Calculations on H in Pd (8 ppm vacancies, 125°C) with PBE with harmonic transition-state theory and trapping yield a log₁₀[Φ/(mol m⁻¹ s⁻¹ Pa^(−1/2))] of -7.894.
Calculations on the (10-11) face of CdSb2O6 (space group P-31m) with r2SCAN+rVV10 yield an ionisation potential from a semi-local functional of 8.18 eV and an electron affinity (semilocal DFT) of 6.08 eV.
With r2SCAN+rVV10, we obtain for NaCuTe (space group P4/nmm) an E_form of -0.57 eV atom⁻¹.
With r2SCAN+rVV10, we obtain for TlCu4Se3 (space group P4/mmm) a mass density of 7.62 g/cc, an energy above the lowest-energy combination of other phases of 20 meV atom⁻¹, a cohesive energy (E_coh) of 3.61 eV atom⁻¹ and a density of states at the Fermi level of 0.33 per eV per atom.